First-principles data

optB88-vdW predicts that the (110) surface of ZrTi2V2N5 (I4/mmm) (8.5 Å film) (remark: doubtful: it includes the strain energy of another functional's geometry) has a surface energy of 1.4 J/m².

HSE06 predicts that neutral O at an interstitial site in copper manganese indium selenide (CuMn2InSe4) (I-42m) (32-atom supercell) has a calculated widest gap near the Fermi level of 0.355 eV, a calculated gap between filled and empty levels of 0.355 eV, a net spin moment of the cell of 0.000 μB and a largest spin moment on one atom of 4.399 μB.

r²SCAN predicts that the (100) surface of lithium zirconium oxide (Li2ZrO3) (Cmmm) (film thickness 4.2 Å) has an electron affinity of 1.1 eV.

PET-OMat-S (machine-learned potential) gives intermetallic Cu4Ni2InSn (Imma) an energy of formation of 0.0 eV per atom.